HSE06 predicts that a C(O)-C(O) pair in α-quartz SiO2 (charge -1, spin 1/2, about C1 symmetry, nucleus: O with 2 Si at 1.60 to 1.64 Å, 2.86 Å from the atom with the most spin) has an isotropic hyperfine parameter a for ¹⁷O of -10.9 MHz, an axial component of the ¹⁷O hyperfine tensor, (A∥ − A_iso)/2 of -1.74 MHz, a ¹⁷O C_Q of -5.13 MHz, a η_Q of 0.32, a spin-up minus spin-down electron count in the atom's Voronoi cell of 0.013 electrons and a PAW-sphere s spin population of the atom of 0.001 electrons. DD-PBE0 on HSE06 geometries gives the O(i) defect in baddeleyite-type HfO2 (charge +1, spin 1/2, about C1 symmetry, nucleus: O with 1 O at 1.38 Å and 3 Hf at 2.17 to 2.77 Å, part of the defect and with the most spin) an isotropic hyperfine parameter a for ¹⁷O of -39.8 MHz, an axial component of the ¹⁷O hyperfine tensor, (A∥ − A_iso)/2 of -101 MHz and a spin-up minus spin-down electron count in the atom's Voronoi cell of 0.540 electrons.